Simulation summary

With r2SCAN+rVV10//rev-vdW-DF2, we obtain for SiHCl3* → SiHCl2* + Cl* on Si-terminated CoSi2(111) with 9.0 Cl nm⁻² preadsorbed (slab cell with a surface area of 1.12 nm²) (remark: the same calculation in rev-vdW-DF2 missed its lab check on clean surfaces' barriers; the barrier may be too high, as the path starts above the reactants' lowest state; the saddle has no imaginary mode on a rigid slab; may include a further rebuilding of the surface; the saddle is mainly another motion than the bond's breaking) a transition-state energy relative to the gas-phase reactant of 3.15 eV and a change in apparent activation energy relative to the clean surface, both measured from the gas phase of 2.56 eV.
With PBEsol on rescaled r2SCAN geometries, we obtain for a free-standing (0001) slab, 3.11 nm thick, of trigonal Pt2Al3 in P-3m1, no. 164 (30-atomic-layer slab, both surfaces Al-terminated, unrelaxed spacing of 0.97 Å to the subsurface Pt layer, T = 300 K, transport along [1-100]) (remark: not checked against measurements) a ballistic conductance divided by width (G_b/W) of 19.3 G₀/nm, a ballistic conductance normalised to cross-sectional area of 0.481 ×10¹⁵ S/m², an area-normalized ballistic conductance relative to bulk of 0.989 and a fraction of bulk conductivity at the same constant scattering time of 0.923.